First-principles data

| Crystal | System | Method | Remark | k_B T² d ln k/dT for the reaction from the adsorbed state at 400 °C [eV] | log10(k/s⁻¹) from the adsorbed state at 400 °C | log10 of the backward rate constant (s⁻¹) at 400 °C | log10 of the probability of reaction per gas-surface collision at 400 °C |
|---|---|---|---|---|---|---|---|
| a-SiO2 (4.1 OH/nm²) | reaction O-H* + MoF6 → O-MoF5* + HF at a full inhibitor layer of ethanol (bound by EtOH + OH* → C2H5O* + H2O; 3.4 per nm²), less one molecule per cell,, 1.45 nm² cell, gas at 10 Pa | transition-state theory on rev-vdW-DF2//r²SCAN+rVV10 | not checked against measurements; one patch of a glass that a learned potential made; the slab has a lower form; with estimated vibrations | 0.58 | 6.2 | 12.3 | -8.2 |